Computed values

| formula | space group | case | method | remark | result |
|---|---|---|---|---|---|
| Ca2VO4 | - | film, in (010) orientation,, thickness ≈ 14 Å, indices referred to the ordered cell, Mg substituted for the outermost Ca | HSE06 | - | net moment 0.14 μB/atom |
| AsSe2 | C2/m | two-dimensional crystal, 1L nanosheet | r2SCAN+D3(BJ) | - | energy of formation 0.03 eV/atom |
| Cu2HfP2 | P-3m1 | (11-20) slab, 9.4-Å-thick slab | r2SCAN | - | mean distance to the nearest neighbour 2.347 Å; distance between the film's outermost nuclei 7.863 Å; shortest distance between two atoms 2.250 Å |
| Hf2AlB6 | P6/mmm | (10-10) surface, 4.6 Å film | r2SCAN+SOC | - | density of states within about 0.2 eV of the Fermi level 0.397 states/eV per atom |
| SrIr2Si2 | P4/nmm | (100) slab, 4.1-Å-thick slab | r2SCAN | - | calculated band gap 0.00 eV |
| BaSnS3 | Pnma | (001) surface, 14.5 Å film | PBEsol | - | electron affinity 3.90 eV |
| HfSb3 | Cmcm | - | PET-OMat-S (machine-learned potential) | - | shear modulus (Hill average) 33.81 GPa; Young's modulus (Hill average) 89.18 GPa; highest zone-centre vibration of the computed cell 166.0 cm⁻¹; Poisson's ratio (Hill average) 0.319; longitudinal speed of sound in a polycrystal 3.754 km/s; transverse speed of sound in a polycrystal 1.936 km/s |
| Ba3Sc2ZrO9 | P-3m1 | - | MACE-MPA-0 (machine-learned potential) | - | shear modulus (Hill average) 54.24 GPa; Young's modulus (Hill average) 141.7 GPa; elastic constant C11 191.1 GPa; elastic constant C12 82.77 GPa; elastic constant C13 92.87 GPa; elastic constant C33 179.4 GPa |
| Pt4Cu2InGa | I4/mmm | - | WC | - | density of states within about 0.4 eV of the Fermi level 0.247 states/eV per atom; energy of mixing from Pt2CuGa and Pt2CuIn in the P4/mmm structure 19.19 meV/atom |
| Ga4As3Sb | I-42m | neutral Ga vacancy, 40-atom cell, from the pure elements | optB88-vdW | doubtful: it includes the strain energy of another functional's geometry | defect formation energy 2.19 eV |
| La2Pd4AgSb3 | C222 | As substituting for Sb (5-fold site), 1 in 9 | HSE06 | - | density of states within about 0.4 eV of the Fermi level 0.296 states/eV per atom |
| Al6C3N2 | R-3m | gallium substituting for aluminum (next to 3 C), 1 in every 24 substituted | HSE06 | - | substitution energy 1.29 eV |
| Bi2Sb4S4Te5 | - | tin substituting for bismuth (next to 2 S and 4 Te) in a sheet, 1 in every 4 substituted | HSE06 | doubtful | ionization energy 5.22 eV |
| Pt5Ni3Si8 | Pm | neutral Si vacancy (site 6 of 8), 32-atom cell | r2SCAN+SOC | - | density of states within about 0.4 eV of the Fermi level 0.251 states/eV per atom |
| MgZnSn2As4 | I-4 | sulfur substituting for arsenic, 1 in every 16 substituted | r2SCAN | - | lattice constant a 5.975 Å; lattice constant c 11.87 Å; mean distance from the doped site to its 4 nearest neighbours 2.577 Å; change in volume per atom 0.104 % |
| HfSnPtS6 | P312 | two-dimensional crystal, 2 ML | HSE06 | - | calculated smallest direct gap 2.527 eV |
| PdSnS4 | C2/m | neutral tin on the palladium site, 36-atom supercell, referenced to the pure elements | optB88-vdW | doubtful: it includes the strain energy of another functional's geometry | defect formation energy 0.01 eV |
| TaPd | P4/nmm | (100) slab, 4.9-Å-thick slab | MS1 | doubtful: it includes the strain energy of another functional's geometry | surface energy 2.60 J/m2 |
| YNiCuZn | R3m | neutral zinc-site vacancy, 32-atom supercell, referenced to the pure elements | r2SCAN | - | defect formation energy 1.95 eV |
| Nb2CSb | R-3m | neutral antimony-site vacancy, cell size N_atoms = 28 | r2SCAN | - | density of states within about 0.4 eV of the Fermi level 0.638 states/eV per atom |
| ordered Hf0.2Zr0.8C | I4/mmm | (110) slab, 7.0-Å-thick slab | r2SCAN+SOC | doubtful: it includes the strain energy of another functional's geometry | surface energy 1.77 J/m2 |
| La3Cu4P4O2 | I4/mmm | (101) slab, 11.8-Å-thick slab | N12 | - | density of states within about 0.2 eV of the Fermi level 0.338 states/eV per atom |
| TaNb2CN2 | P-6m2 | zirconium substituting for niobium (next to 3 C and 3 N), 1 in every 16 substituted | r2SCAN+SOC | doubtful: it includes the strain energy of another functional's geometry | substitution energy -0.58 eV |
| zinc-blende MgSe | F-43m | Nb substituting for Mg, 1 in 27 | r2SCAN | - | net spin moment of the cell 3 μB; largest spin moment on one atom 1.936 μB |
| Fr2LiInCl6 | Fm-3m | neutral native lithium interstitial, 30-atom supercell, referenced to the pure elements | r2SCAN | - | defect formation energy -0.31 eV |
| MgRh2Ga4 | P4_2/mnm | neutral gallium-site vacancy, 28-atom supercell, referenced to the pure elements | LDA | doubtful: it includes the strain energy of another functional's geometry | defect formation energy 1.78 eV |
| ZrTiFe2H2 | C2/m | - | LDA | - | density of states within about 0.4 eV of the Fermi level 0.677 states/eV per atom |
| Ca2PbSnO6 | P2_1/c | (010) slab, 8.7-Å-thick slab | r2SCAN | - | surface energy 1.30 J/m2 |
| LaPtPdGa2 | P4/nmm | (100) slab, 4.3-Å-thick slab | HSE06 | - | work function 3.09 eV |
| Ga2AlN3 | Pm | neutral aluminum on the gallium site (site 3 of 4), cell size N_atoms = 24 | r2SCAN | - | mean outward shift of the defect site's first shell of neighbours -0.045 Å; largest shift of a host atom 0.049 Å |
| NiWP2 | P6_3/mmc | (10-10) slab, 5.7-Å-thick slab | r2SCAN | - | density of states within about 0.2 eV of the Fermi level 0.622 states/eV per atom |
| WAl5 | P6_322 | copper substituting for tungsten, 1 in every 6 substituted | HSE06 | - | substitution energy 2.13 eV |